Computed values

Task: estimate the r2SCAN result for an O atom (neighbours Ga at 1.81 Å (which has 4 O), Zn at 1.98 Å (4 O), In at 2.14 Å (5 O); 3.23 Å from the defect) at an O vacancy holding one H (charge -1; as H on metal; the missing O was bonded to 2 In and 1 Ga; nearest metals Ga at 1.6 Å, In at 2.3 Å, Ga at 3.3 Å, In at 3.6 Å and In at 3.7 Å) in amorphous InGaZnO4 of low density (4.75 g/cm³) (remark: not checked against measurements; a learned potential made the glass; metals trap two of the electrons, and in HSE06 such forms are almost never as stable as charge +1; without the cell's charged background, about 0.2 eV higher per unit of positive charge; with the core hole its sign may differ).
Answer: initial-state O 1s binding-energy shift (relative to its element's mean in the defect-free film) -0.46 eV and initial-state O 1s binding-energy shift (relative to the same atom without the defect) -0.90 eV